First-principles data

compound  space group  system  functional  remark  result  measured
MoReS4  -  sheet  r²SCAN  -  work function 4.5 eV  -
3C-AlN  -  -  GGA-PBE  -  density 3.194 g/cm³; mean distance to the nearest neighbour 1.906 Å; lattice constant a 4.401 Å; mean distance from the Al site to its 4 nearest neighbours 1.906 Å  a = 4.38 Å (zincblende); AlN (2H, P63mc): density = 3.26 g/cm³
HfZrN2  P-3m1  -  GGA-PBE  doubtful  density of states within about 0.2 eV of the Fermi level 0.297 states/eV per atom  -
Ca2LaCP  P4mm  +1.5% biaxial strain in the (001) plane  PET-OMAD-S (machine-learned potential)  -  volume 25 Å³/atom  -
GeSi3O8  #5  at the lattice parameters of SnSi3O8  GGA-PBEsol  doubtful  hole mass (harmonic mean over directions) 2.367 m_e  -
LaFePtGa2  I-4m2  -  GGA-PBE  -  density of states within about 0.2 eV of the Fermi level 1.034 states/eV per atom; spin polarisation near the Fermi level -30.71 %; largest spin moment on one atom 2.476 μB  -
ZrSiO4  #216  (110) in-plane biaxial strain of -0.5%  LDA  -  energy relative to the unstrained cell 0.375 meV/atom; mean in-plane stress, positive in tension -0.521 GPa  -
Cd5PbS6  #8  -  PBE+D3  -  electron effective mass 0.31 m_e  -
TiSiC2  #160  -  GGA-PBEsol  -  formation energy -0.1 eV/atom  -
LiGaS2  #156  -  PBE0  -  calculated smallest direct gap 2.367 eV  LiGaS2 (Pna21): band gap = 4.15 eV
GaAl2P3  #156  (11-20) in-plane biaxial strain of -1.5%  GW (G0W0@LDA)  -  calculated smallest direct gap 2.917 eV  -
3R-MoSe2  #160  -  PET-MAD-S 1.6+D3(BJ) (machine-learned potential)  -  volume 21 Å³/atom  -
B-type Sc2O3  #12  -  HSE06  -  calculated band gap 5.3 eV  Sc2O3 (Ia-3): band gap = 6.0 eV (approximate)
Hf3TiO8  Amm2  -  LDA  -  lattice constant a 3.487 Å; lattice constant b 6.969 Å; lattice constant c 10.13 Å; density 9.594 g/cm³; mean distance to the nearest neighbour 1.992 Å  -
Co3PdTe4  #10  (100) in-plane biaxial strain of -1.2%  GGA-PBE  doubtful  calculated band gap 0.0 eV  -
cubic BAs  F-43m  -  LDA  -  hole mass (harmonic mean over directions) 0.233 m_e  -